Simulation summary

4H-SiC, point defect B$_{i}$, 4H polytype, charge +1 / r2SCAN meta-GGA (remark: such values missed their lab check) / initial-state C 1s BE shift vs. the perfect crystal (avg. of 3 atoms, 1.7 Å from defect center): 1.55 eV / initial-state C 1s BE shift vs. the perfect crystal (avg. of 3 atoms, 2.8 Å from defect center): 0.12 eV / initial-state C 1s BE shift vs. the perfect crystal (avg. of 3 atoms, 3.5 Å from defect center): 0.58 eV